Compound  Symmetry  expt.  Method  Result
NbNiRhGa  I-4m2, tetragonal  -  r2SCAN  spectral reflectance R(λ) at 450 nm 51 %; spectral reflectance R(λ) at 550 nm 52 %; spectral reflectance R(λ) at 633 nm 55 %; spectral reflectance R(λ) at 650 nm 54 %
AuAsO4  C2/c, monoclinic  -  r2SCAN  average net Bader charge per Au atom 1.34 e; average net Bader charge per As atom 2.80 e; average net Bader charge per O atom -1.03 e
TiVMoMn  F-43m, cubic  -  r2SCAN  reflection dip wavelength λ_dip 510 nm; R_min at the reflectivity dip 52 %
La3MgGa2  P4/mmm  -  r2SCAN  worst-axis ρ0λ 28.8 ×10⁻¹⁶ Ω m²
Ni3Pt2Si2  C2/m, monoclinic  -  r2SCAN  single-crystal elastic constant C46 -18.4 GPa
Rb2MnCl2F4  I4/mmm  -  r2SCAN+U  heat of formation -2.5 eV atom⁻¹
SrCuVSe3  P21/m  -  r2SCAN  dNN(Cu–Se) 2.40 Å; dNN(V–Se) 2.59 Å; dNN(Sr–Se) 3.07 Å
SrAg2Te2  Pnma  -  r2SCAN+rVV10  energy separation between the two highest valence bands 0.00 eV
Co2O3  R-3  Co2O3 (phase not stated): band gap = 1.8 eV (approximate value)  HSE06  theoretical direct gap Eg^dir 3.29 eV; theoretical Eg^SOC 3.08 eV
lintisite (Na3LiTi2Si4O14·2H2O)  -  -  r2SCAN shifted to the HSE06 gap  direct optical absorption onset E_onset at 1 μm⁻¹ 5.42 eV; theoretical onset energy in excess of the band gap Eg 0.01 eV; direct optical absorption onset E_onset at 10 μm⁻¹ 5.43 eV; α at 589 nm (direct transitions only) 0.00 per μm; ideal PCE at 0.5 μm absorber thickness (direct transitions only) 0.0 %
La3Pt2Au4  C2/m  -  r2SCAN  reflection dip wavelength λ_dip 530 nm; R_min at the reflectivity dip 38 %
AgIn2AsTe2  I-4m2, tetragonal  -  r2SCAN+rVV10  band gap pressure coefficient 60.8 meV/GPa; theoretical dE_g/d ln V -2.99 eV; theoretical aV (lowest direct gap) -2.99 eV; bulk modulus B 49.2 GPa